1. thermal ALD of Ru on Ru(10-15) using Ru(dmbd)(CO)<sub>3</sub> and H<sub>2</sub>O, doses: 10 Pa for 2 s then 100 Pa for 10 s, with 5 s purges, dmbd: 2,3-dimethylbutadiene: a mean-field microkinetic model on rev-vdW-DF2 (worse than guessing on published processes) (remark: this model missed its lab check; every site acts as a step edge in the model; the precursor already loosens a ligand as it lands; the model has no sink for the precursor's carbon, so any that stays limits growth; self-limited growth) net Ru deposition per ALD cycle at 200 °C 1.0 atoms/nm²